First-principles data

formula, symmetry, system, functional, remark, isotropic ⁶¹Ni hyperfine coupling a [MHz]
diamond cubic Si, Fd-3m, "S on Si's site next to interstitial Ni, charge +1, spin 1/2, about C1 symmetry, nucleus: Ni with 1 S at 2.22 Å and 5 Si at 2.28 to 2.57 Å, part of the defect and with the most spin", PBEsol on HSE06 geometries, "transition-metal guests' couplings missed their lab check; much of the isotropic part may be the PAW potential's error; the orbital term is left out, and may be large", -127